{"compound": "MnFe3Ga2", "space_group": "C2/c", "method": "DFT (r2SCAN)", "elongation of the equilibrium crystal shape": 1.03, "equilibrium crystal shape (ECS) flatness": 1.14, "dominant facet family's share of the equilibrium crystal shape (ECS) area [%]": 26, "surface energy weighted by Wulff facet area fractions [J/m²]": 1.69, "5 nm particle formation energy [eV atom⁻¹]": 0.082, "sphericity of the equilibrium crystal shape": 0.94}
{"compound": "BaNi3Co2O10", "space_group": "Cmcm, #63", "method": "r2SCAN+U+rVV10", "elongation of the equilibrium crystal shape": 1.03}
{"compound": "Ge3SeS2", "space_group": "Pnma, #62", "method": "r2SCAN+rVV10", "elongation of the equilibrium crystal shape": 1.42, "equilibrium crystal shape (ECS) flatness": 1.22, "dominant facet family's share of the equilibrium crystal shape (ECS) area [%]": 36, "surface energy weighted by Wulff facet area fractions [J/m²]": 0.34, "5 nm particle formation energy [eV atom⁻¹]": -0.187, "sphericity of the equilibrium crystal shape": 0.87}
{"compound": "Hg4TeSe2S", "space_group": "I-42m, #121", "method": "r2SCAN+rVV10", "elongation of the equilibrium crystal shape": 1, "equilibrium crystal shape (ECS) flatness": 1.23, "dominant facet family's share of the equilibrium crystal shape (ECS) area [%]": 41, "surface energy weighted by Wulff facet area fractions [J/m²]": 0.30, "5 nm particle formation energy [eV atom⁻¹]": -0.129, "sphericity of the equilibrium crystal shape": 0.93}
{"compound": "SnV16S24", "space_group": "P-31m", "method": "DFT (r2SCAN)", "elongation of the equilibrium crystal shape": 1, "equilibrium crystal shape (ECS) flatness": 4.26, "dominant facet family's share of the equilibrium crystal shape (ECS) area [%]": 70, "surface energy weighted by Wulff facet area fractions [J/m²]": 0.45, "5 nm particle formation energy [eV atom⁻¹]": -1.062}
{"compound": "Ca20PbHgSn6As6Se18", "space_group": "P-3m1, #164", "method": "r2SCAN+rVV10", "elongation of the equilibrium crystal shape": 1, "equilibrium crystal shape (ECS) flatness": 3.81, "dominant facet family's share of the equilibrium crystal shape (ECS) area [%]": 66, "surface energy weighted by Wulff facet area fractions [J/m²]": 0.49}
{"compound": "Sc6Ge7Br", "space_group": "Pmmn", "method": "r2SCAN+rVV10", "elongation of the equilibrium crystal shape": 1.15, "equilibrium crystal shape (ECS) flatness": 7.75, "dominant facet family's share of the equilibrium crystal shape (ECS) area [%]": 80, "surface energy weighted by Wulff facet area fractions [J/m²]": 0.32, "sphericity of the equilibrium crystal shape": 0.49}
{"compound": "Sc7In3S12", "space_group": "C2/c, #15", "method": "r2SCAN+rVV10", "elongation of the equilibrium crystal shape": 1.03, "equilibrium crystal shape (ECS) flatness": 2.88, "dominant facet family's share of the equilibrium crystal shape (ECS) area [%]": 62, "surface energy weighted by Wulff facet area fractions [J/m²]": 0.44, "5 nm particle formation energy [eV atom⁻¹]": -1.740, "sphericity of the equilibrium crystal shape": 0.72}
{"compound": "YNb2C3", "space_group": "P-3m1, #164", "method": "DFT (r2SCAN)", "elongation of the equilibrium crystal shape": 1.03, "equilibrium crystal shape (ECS) flatness": 1, "dominant facet family's share of the equilibrium crystal shape (ECS) area [%]": 100, "surface energy weighted by Wulff facet area fractions [J/m²]": 1.24, "5 nm particle formation energy [eV atom⁻¹]": -0.434, "sphericity of the equilibrium crystal shape": 0.81}
{"compound": "Bi3SeS3", "space_group": "P21/m", "method": "r2SCAN+rVV10", "elongation of the equilibrium crystal shape": 1.09, "equilibrium crystal shape (ECS) flatness": 1.97, "dominant facet family's share of the equilibrium crystal shape (ECS) area [%]": 41, "surface energy weighted by Wulff facet area fractions [J/m²]": 0.20, "5 nm particle formation energy [eV atom⁻¹]": -0.254, "sphericity of the equilibrium crystal shape": 0.80}
{"compound": "Sr5Ta6O20", "space_group": "P-1", "method": "r2SCAN+rVV10", "elongation of the equilibrium crystal shape": 1.09, "equilibrium crystal shape (ECS) flatness": 1.86, "dominant facet family's share of the equilibrium crystal shape (ECS) area [%]": 40, "surface energy weighted by Wulff facet area fractions [J/m²]": 1.05, "5 nm particle formation energy [eV atom⁻¹]": -3.224, "sphericity of the equilibrium crystal shape": 0.84}
{"compound": "Co6Sn2B", "space_group": "Fm-3m, #225", "method": "DFT (r2SCAN)", "elongation of the equilibrium crystal shape": 1, "equilibrium crystal shape (ECS) flatness": 1, "surface energy weighted by Wulff facet area fractions [J/m²]": 1.45, "5 nm particle formation energy [eV atom⁻¹]": 0.230, "area fraction of {100} facets in the Wulff shape [%]": 23}
{"compound": "Na2Li9Ti19WB48", "space_group": "P6mm", "method": "DFT (r2SCAN)", "elongation of the equilibrium crystal shape": 1, "equilibrium crystal shape (ECS) flatness": 11.85, "dominant facet family's share of the equilibrium crystal shape (ECS) area [%]": 85, "surface energy weighted by Wulff facet area fractions [J/m²]": 0.60, "sphericity of the equilibrium crystal shape": 0.41}
{"compound": "NdReBr", "space_group": "R-3m, #166", "method": "rev-vdW-DF2", "elongation of the equilibrium crystal shape": 1, "equilibrium crystal shape (ECS) flatness": 10.36, "dominant facet family's share of the equilibrium crystal shape (ECS) area [%]": 84, "surface energy weighted by Wulff facet area fractions [J/m²]": 0.27, "sphericity of the equilibrium crystal shape": 0.44}
{"compound": "Sc2AsS", "space_group": "R-3m, #166", "method": "DFT (r2SCAN)", "elongation of the equilibrium crystal shape": 1, "equilibrium crystal shape (ECS) flatness": 1, "dominant facet family's share of the equilibrium crystal shape (ECS) area [%]": 100, "surface energy weighted by Wulff facet area fractions [J/m²]": 0.66, "5 nm particle formation energy [eV atom⁻¹]": -1.754, "sphericity of the equilibrium crystal shape": 0.81}
{"compound": "Ta8SbSe", "space_group": "P42/mmc, #131", "method": "DFT (r2SCAN)", "remark": "with most of the surface rearranged", "elongation of the equilibrium crystal shape": 1, "equilibrium crystal shape (ECS) flatness": 1.04, "dominant facet family's share of the equilibrium crystal shape (ECS) area [%]": 28, "surface energy weighted by Wulff facet area fractions [J/m²]": 2.02, "5 nm particle formation energy [eV atom⁻¹]": 0.204, "sphericity of the equilibrium crystal shape": 0.97}